Calculations on K2HgMnCl6 [P-1] with DFT-HSE06 yield a sizes of the largest moments within atomic spheres (Mn) of 4.46 μB.
With DFT-r2SCAN, we obtain for TiHf₂MgN₄ [Imma, no. 74] a plasma frequency of 5.09 eV, a rms Fermi velocity of 6.30 ×10⁵ m/s, a resistivity times mean free path of 12.6 ×10⁻¹⁶ Ω m², a lowest plasma frequency of 4.88 eV, a highest plasma frequency of 5.23 eV and a resistivity times mean free path along best axis of 12.0 ×10⁻¹⁶ Ω m².
With DFT-r2SCAN, we obtain for Cu₂Pd₇Ca₃ [R3̄m, no. 166] an interband ε2 (3 eV) of 10 and an interband ε2 (5 eV) of 4.7.
With DFT-r2SCAN, we obtain for Sn₃Ti₅O [P6₃/mcm, no. 193] a states at the Fermi level per eV per atom of its element (Ti 3d) of 1.00, a states at the Fermi level per eV per atom of its element (Sn 5s) of 0.005, a states at the Fermi level per eV per atom of its element (Sn 5p) of 0.067 and a states at the Fermi level per eV per atom of its element (O 2p) of 0.096.
With DFT-r2SCAN, we obtain for Cu₂Sr₃ [R3̄, no. 148] a shear modulus of 11.2 GPa, a Young's modulus of 28.8 GPa, a Poisson ratio of 0.28, a density of 3.88 g/cm³, a hydrostatic bulk modulus of 21.6 GPa and a universal anisotropy index of 0.29.
Calculations on AuZr₂HfN [P4/mmm, no. 123] with DFT-r2SCAN yield an electrons per atom (filled shells, N 2p) of 4.1 and a band centre from the Fermi level (filled shells, N 2p) of -5.47 eV.
With DFT-r2SCAN, we obtain for Ga₂Rh₄FeMg [P4/mmm, no. 123] an electrons per atom (filled shells, Ga 4p) of 2.4 and a band centre from the Fermi level (filled shells, Ga 4p) of -3.87 eV.
With DFT-HSE06, we obtain for MoSrBa₂O₆ [C2/m, no. 12] a calculated least direct gap of 3.66 eV and a calculated band gap with spin-orbit coupling of 3.52 eV.
With DFT-r2SCAN, we obtain for VZrB₃ [Cmcm, no. 63] a mean Bader basin volume (Zr) of 11.1 Å³, a mean Bader basin volume (V) of 9.9 Å³ and a mean Bader basin volume (B) of 9.4 Å³.
With DFT-HSE06, we obtain for SnVS3 [Pnma] a calculated band gap of 0.00 eV.
With DFT-r2SCAN, we obtain for AlV₃B₄ [Pmmm, no. 47] a reflectance (450 nm) of 48 %, a reflectance (550 nm) of 53 %, a reflectance (633 nm) of 50 % and a reflectance (650 nm) of 49 %.
With DFT-r2SCAN, we obtain for Sc4Pd15Sn [P4/mmm] a states at the Fermi level of 0.48 per eV per atom.
With DFT-r2SCAN, we obtain for Sc3TiC2Se2 [P3m1] a mean Bader charge (Sc) of 1.72 e, a mean Bader charge (Ti) of 1.69 e, a mean Bader charge (C) of -2.14 e and a mean Bader charge (Se) of -1.28 e.
Calculations on ZnGe₁₃Si₁₇P [P1, no. 1] with DFT-r2SCAN yield a mean Bader basin volume (Zn) of 16.9 Å³, a mean Bader basin volume (Ge) of 22.7 Å³, a mean Bader basin volume (Si) of 19.9 Å³ and a mean Bader basin volume (P) of 25.0 Å³.
Calculations on CrCs₂Cl₄ [I4/mmm, no. 139] with r²SCAN+U+rVV10 yield a site moments (Cr) of 3.50 μB.
With DFT-r2SCAN, we obtain for Al₃TiHf₁₂ [P4/mmm, no. 123] an electrons per atom (filled shells, Hf 5d) of 3.1, a band centre from the Fermi level (filled shells, Hf 5d) of -1.68 eV, an electrons per atom (filled shells, Ti 3d) of 2.7, a band centre from the Fermi level (filled shells, Ti 3d) of -1.25 eV, an electrons per atom (filled shells, Al 3p) of 2.4 and a band centre from the Fermi level (filled shells, Al 3p) of -2.63 eV.
With DFT-r2SCAN, we obtain for Al₂Mg [P6₃/mmc, no. 194] a states at the Fermi level per eV per atom of its element (Al 3p) of 0.30.
With r²SCAN+rVV10, we obtain for VCo₂Te₃ [P2₁/m, no. 11] a states at the Fermi level per eV per atom of its element (Co 3d) of 0.38, a states at the Fermi level per eV per atom of its element (V 3d) of 0.32, a states at the Fermi level per eV per atom of its element (Te 5s) of 0.005 and a states at the Fermi level per eV per atom of its element (Te 5p) of 0.20.
With DFT-r2SCAN, we obtain for Ru₃V [Pmm2, no. 25] an electrons per atom (filled shells, V 3d) of 3.8, a band centre from the Fermi level (filled shells, V 3d) of -2.00 eV, an electrons per atom (filled shells, Ru 4d) of 7.2 and a band centre from the Fermi level (filled shells, Ru 4d) of -3.01 eV.
Calculations on Zn₁₁Ba [I4₁/amd, no. 141] with DFT-r2SCAN yield a mean Bader charge (Ba) of 1.14 e and a mean Bader charge (Zn) of -0.10 e.
With DFT-r2SCAN, we obtain for Pt₂Rh₃Nb₃ [Pmmm, no. 47] a mean Bader charge (Nb) of 1.25 e, a mean Bader charge (Rh) of -0.52 e and a mean Bader charge (Pt) of -1.10 e.
Calculations on SnCo₂La₂GeC [Cm, no. 8] with DFT-r2SCAN yield a bulk modulus of 85 GPa.
Calculations on Al₄Zn₄Ba₃ [I4̄3m, no. 217] with DFT-r2SCAN yield a wavelength (dip in reflectance) of 660 nm and a reflectance (dip in reflectance) of 51 %.
With DFT-r2SCAN, we obtain for Zn₆PdIr [Pmm2, no. 25] a shear modulus of 47.5 GPa, a Young's modulus of 128 GPa, a Poisson ratio of 0.35, a density of 10.4 g/cm³, a hydrostatic bulk modulus of 141 GPa and a universal anisotropy index of 0.71.